Within r2SCAN+rVV10, the etch step *NH + HF(g) → F (on 1 W) + *NH-H (HF splitting its H-F bond; once the site has reacted with 1 HF) on bare tetragonal W2N(001), of the β-Mo2N type (1.46 nm² supercell) (remark: the saddle covers only a later part of the step; the surface is metastable, as it has a lower form) is found to have a Bader charge of the reacting W atom at the transition state of 0.77 e, a Bader charge of the reacting N atom at the transition state of -1.36 e, a Bader charge of the reacting F atom at the transition state of -0.78 e and a Bader charge of the reacting H atom at the transition state of 0.76 e.